DFT results

Compound & Symmetry & System & Functional & Result \\
\hline
orthorhombic ZrSi & Cmcm & - & DFT-HSE06 & mean density of states in a window of roughly ±0.4 eV centred on E_F 0.304 states/eV per atom \\
rhombohedral V3TaHf2N6 & R32 & - & AM05 & mean density of states in a window of roughly ±0.4 eV centred on E_F 0.440 states/eV per atom \\
Nb10ReNi & I4/mmm & - & DFT-HSE06 & mean density of states in a window of roughly ±0.4 eV centred on E_F 0.764 states/eV per atom \\
Sn5GeSi3C3 & Cm & +2% biaxial strain in the (010) plane & r2SCAN+SOC & mean density of states in a window of roughly ±0.4 eV centred on E_F 0.101 states/eV per atom \\
tetragonal InIrCa2N & P4/mmm & - & DFT (LDA) & mean density of states in a window of roughly ±0.4 eV centred on E_F 0.455 states/eV per atom \\
cubic In4PdNi3 & Im-3m & - & DFT-r2SCAN & mean density of states in a window of roughly ±0.4 eV centred on E_F 0.443 states/eV per atom; max. Γ phonon freq. (computed cell) 207.9 cm-1; ΔH_mix relative to PdIn (Pm-3m) and NiIn (Pm-3m) 24.77 meV per atom \\
monoclinic Zr3HfSeTe7 & Pm & - & DFT-r2SCAN & mean density of states in a window of roughly ±0.4 eV centred on E_F 0.219 states/eV per atom \\
tetragonal Au4MnSc & P4/mmm & - & DFT (LDA) & mean density of states in a window of roughly ±0.4 eV centred on E_F 0.388 states/eV per atom; spin polarisation of the electronic states near the Fermi level 0.95 %; maximum local spin moment 3.848 Bohr magnetons \\